Compound; Symmetry; System; Theory; Result
Nb₃RuCN₂; #44; -; HSE06; volume 11.5 Å³ per atom
ordered Sn₀.₂₅Si₀.₂₅Ge₀.₅; #115; -1.5% isotropic strain within the (001) plane; r2SCAN; "energy relative to the unstrained cell 4.614 meV/atom; mean in-plane stress, positive in tension -1.927 GPa"
In₂GeF₄; #139; -; LDA; energy of formation -2.05 eV per atom
Cs₃AuCl₂; #139; -; HSE06; energy of formation -1.46 eV per atom